First-principles data

crystal; system; functional; remark; peak energy of the proposed reaction pathway with respect to the adsorbed reactant [eV]
the reaction HI* → H* + I* on Rh(111) precovered with 11.9 F per nm²; 1.01 nm² cell; RPBE//rev-vdW-DF2; "an adsorbed state may be short-lived; no saddle, as the path falls straight to the products; the reactant is unbound in this method, so this means little"; 0.02